First-principles data

Within HSE06 on r2SCAN geometries, an O atom (bonded to 1 Ga and 2 Zn; to 1 In, 1 Ga and 2 Zn without the defect; 2.66 Å from the defect) at an O vacancy holding one H (charge -1; as H on metal; the missing O was bonded to 2 In and 2 Ga; nearest metals Ga at 1.8 Å, Ga at 2.3 Å, In at 2.5 Å, Zn at 3.4 Å and In at 3.5 Å) in a-InGaZnO4 (cooling rate 270 K/ps) (remark: such values missed their lab check; a learned potential made the glass; the structure isn't a minimum in HSE06; it may ionize in a larger cell; metals trap two of the electrons, and in HSE06 such forms are almost never as stable as charge +1; includes a lasting rearrangement of the glass; the sign means little, as η is near 1) is found to have a C_Q (e²qQ/h) of ¹⁷O of 5.43 MHz.